First-principles data

With hybrid DFT (HSE06), we obtain for ReMo3S5Se3 in P3m1 a magnetic moment per atom of 0.06 Bohr magnetons per atom.

With HSEsol, we obtain for the lead ruthenium zirconium oxide PbRu2ZrO6 in P4/mmm a magnetic moment per atom of 0.20 Bohr magnetons per atom.

Calculations on CoNi in R-3m with DFT (PBEsol) yield a magnetic moment per atom of 1.12 Bohr magnetons per atom. In the lab, CoNi (Fm-3m) shows a saturation moment per atom of 1.2 μB (extrapolated to 0 K and infinite field, magnetic induction).

Calculations on Mn2SeTe in P2/m (+3% uniaxial strain along [001], other dimensions held) with DFT (r2SCAN) yield a magnetic moment per atom of 0.00 Bohr magnetons per atom.

With DFT (PBE), we obtain for the vanadium aluminum oxide VAlO3 in R3c (FM state) a magnetic moment per atom of 0.40 Bohr magnetons per atom.

With DFT (PBE), we obtain for Mn2Ir5GeP2 in Pbam a magnetic moment per atom of 0.00 Bohr magnetons per atom.

Calculations on the rhenium molybdenum telluride ReMoTe4 in P-6m2 with r2SCAN+rVV10 yield a magnetic moment per atom of 0.16 Bohr magnetons per atom.

With MS2, we obtain for intermetallic IrNi2Au in Pmmm (under 3 GPa) (remark: doubtful) a magnetic moment per atom of 0.42 Bohr magnetons per atom.

With rev-vdW-DF2, we obtain for intermetallic MnSn in P213 a magnetic moment per atom of 1.11 Bohr magnetons per atom.

With HSE03, we obtain for the cadmium copper oxide CdCu3O4 in P3m1 a magnetic moment per atom of 0.38 Bohr magnetons per atom.

Calculations on V6GeGa in Pm-3 with LAK yield a magnetic moment per atom of 0.30 Bohr magnetons per atom.

With DFT (PBE), we obtain for B2 AlFe (under biaxial strain of +1.2% in the (001) plane) a magnetic moment per atom of 0.36 Bohr magnetons per atom.